DFT results

Compound, Space group, System, Method, d(N–O) at the defect [angstrom]
bixbyite In2O3, Ia-3, "oxygen-site nitrogen (NO), C1 geometry, q = +3", HSE06 at r2SCAN's lattice, 1.252
cubic Y2O3, Ia-3, "nitrogen-vacancy pair (NO–VY), C1 geometry, q = 0", PBEsol at r2SCAN's lattice, 1.257